crystal & system & functional & ¹⁴N HFC principal value A_ii (lowest in magnitude) [MHz] & nitrogen-14 hyperfine interaction tensor eigenvalue with the middle absolute value [MHz] & principal ¹⁴N hyperfine coupling constant of largest magnitude [MHz] & core polarisation term of the ¹⁴N isotropic HFCC [MHz] \\
\hline
β-trisilicon tetranitride & C in an interstitial position, charge 0, spin 1, about Cs symmetry, nucleus: N with 1 C at 1.40 Å, part of the defect and with the most spin & HSE06 & -23.3 & 37.0 & 38.9 & -40.2 \\
wurtzite aluminium nitride & interstitial N, charge +2, spin 1/2, about C1 symmetry, nucleus: N with 4 Al at 1.82 to 1.91 Å, 3.64 Å from the atom with the most spin & HSE06 & 3.52 & 3.55 & 8.11 & -1.36 \\